1. Rb2KAuO2 [Pnnm]: r²SCAN+rVV10 abs(CQ) for K 9.88 MHz, highest pure quadrupole resonance frequency of potassium 5.04 MHz, main component Vzz of the EFG tensor at O 10.6 ×10²¹ V/m², asymmetry parameter of the electric field gradient at O 0.15, abs(CQ) for O 6.56 MHz, highest pure quadrupole resonance frequency of oxygen 1.96 MHz
2. C2H4N12 [P21/c]: r²SCAN+rVV10 average partial charge on carbon by Bader partitioning 1.53 e, average partial charge on hydrogen by Bader partitioning 0.47 e, average partial charge on nitrogen by Bader partitioning -0.41 e
3. Li3V5O8 [C2/m]: r²SCAN+U volume 9.2 Å³/atom
4. Mg6FeVO8 [Cmmm]: r²SCAN+U elastic stiffness C11 344 GPa, elastic stiffness C12 77.7 GPa, elastic stiffness C13 93.0 GPa, elastic stiffness C22 348 GPa, elastic stiffness C23 94.6 GPa, elastic stiffness C33 316 GPa
5. CuZnAl2 [R-3m]: r²SCAN ħω_p (intraband, unscreened) 7.91 eV, lowest principal unscreened plasma frequency 5.98 eV, first (lowest) plasmon energy 15.43 eV, quasi-static Q_LSPR (−ε1/ε2) at 633 nm 0.85, fraction of incident sunlight absorbed by an opaque specimen 20 %, daylight transmittance of a 10 nm film 14 %
6. alpha-lithium metaborate: r²SCAN elastic stiffness C46 18.3 GPa
7. La12Co5Ir [C2/m]: r²SCAN+rVV10 5d orbital population per La atom (occupied states) 2.2, normalized first moment of the occupied La 5d projected density of states about EF -1.68 eV, 4f orbital population per La atom (occupied states) 0.2, normalized first moment of the occupied La 4f projected density of states about EF -1.51 eV, 3d orbital population per Co atom (occupied states) 8.0, normalized first moment of the occupied Co 3d projected density of states about EF -1.62 eV
8. TiNbPdZn [P4mm]: r²SCAN real permittivity ε′ at 633 nm -7.5, ε2 at 633 nm 23
9. MoPd2Au [R-3m]: r²SCAN unscreened plasma frequency 6.53 eV, r.m.s. Fermi speed 4.80 ×10⁵ m/s, bulk resistivity × electron mean free path 7.09 ×10⁻¹⁶ Ω m², min. plasma freq. 4.72 eV, highest plasma frequency ωp in any direction 7.27 eV, ρ × λ (best axis) 5.76 ×10⁻¹⁶ Ω m²
10. WMoC2 [Pmm2]: r²SCAN W 5d partial density of states at the Fermi level per eV per W atom 0.25, Mo 4d partial density of states at the Fermi level per eV per Mo atom 0.24, C 2p partial density of states at the Fermi level per eV per C atom 0.078
11. InMoSbO6 [P42nm]: r²SCAN ⟨μ_spin(Mo)⟩ including induced moments 2 Bohr magnetons
12. CdPuO2(TeO3)2 [C2/m]: r²SCAN+rVV10 total magnetic moment per atom 0.17 μ_B/atom